Calculations on Hf(NO3)4 adsorbed on a full inhibitor layer of acetic acid (bound by AcOH + OH* → C2H3O2* + H2O; 6.7 per nm²), less one molecule per cell, on a-HfO2 with an OH site density of 6.7 sites/nm² (at a gas pressure of 10 Pa, in a 1.19 nm² simulation cell) with transition-state theory on r²SCAN+rVV10 (remark: not checked against measurements; one patch of a glass that a learned potential made; with estimated vibrations) yield a base-10 logarithm of the equilibrium fractional coverage of the intact adsorbate at 250 °C, without reactions of -1.6. Calculations on dicarbonyl(methylcyclopentadienyl)(nitrosyl)molybdenum adsorbed on a full inhibitor layer of (dimethylamino)trimethylsilane (bound by SiMe3(NMe2) + H* → SiC3H9* + C2H7N; 2.8 per nm²) on a-SiO2 with an OH site density of 4.1 sites/nm² (at a gas pressure of 10 Pa, in a 1.45 nm² simulation cell) with transition-state theory on r²SCAN+rVV10 (remark: not checked against measurements; one patch of a glass that a learned potential made; the slab has a lower form; with estimated vibrations) yield a base-10 logarithm of the equilibrium fractional coverage of the intact adsorbate at 250 °C, without reactions of -9.4. Calculations on H2 adsorbed on a full inhibitor layer of diethyl sulfide (bound by Et2S → C2H5S* + C2H5*; 2.2 per nm²) on bare TiN(100) surface (at a gas pressure of 10 Pa, in a 1.78 nm² simulation cell) with transition-state theory on rev-vdW-DF2//r²SCAN+rVV10 (remark: r2SCAN+rVV10 missed its lab check on layers' densities and losses) yield a base-10 logarithm of the equilibrium fractional coverage of the intact adsorbate at 250 °C, without reactions of -9.9. Calculations on SiH3(NSi2H6) adsorbed on a full inhibitor layer of butanethiol (bound by BuSH → C4H9S* + ½ H2; 6.1 per nm²), less one molecule per cell, on bare W(110) (1.48 nm² cell, gas at 10 Pa) with transition-state theory on r²SCAN+rVV10 (remark: not checked against measurements; the reference layer relaxed to a lower form; with estimated vibrations) yield a base-10 logarithm of the equilibrium fractional coverage of the intact adsorbate at 250 °C, without reactions of -9.0. Calculations on H2 adsorbed on a full inhibitor layer of butyltrihydroxysilane (bound by Si(nBu)(OH)3 → SiC4H11O3* + ½ H2; 5.1 per nm²) on clean Ru(0001) surface (at a gas pressure of 10 Pa, in a 1.57 nm² simulation cell) with transition-state theory on rev-vdW-DF2//r²SCAN+rVV10 (remark: r2SCAN+rVV10 missed its lab check on layers' densities and losses) yield a base-10 logarithm of the equilibrium fractional coverage of the intact adsorbate at 250 °C, without reactions of -10.0. Calculations on tricarbonyl(trimethylenemethane)ruthenium adsorbed on a full inhibitor layer of butyl(dimethylamino)dimethylsilane (bound by SiMe2(nBu)(NMe2) → SiC8H20N* + ½ H2; 1.3 per nm²), less one molecule per cell, on clean Cu(111) surface (at a gas pressure of 10 Pa, in a 1.48 nm² simulation cell) with transition-state theory on rev-vdW-DF2//r²SCAN+rVV10 (remark: not checked against measurements; with estimated vibrations) yield a base-10 logarithm of the equilibrium fractional coverage of the intact adsorbate at 250 °C, without reactions of -8.3.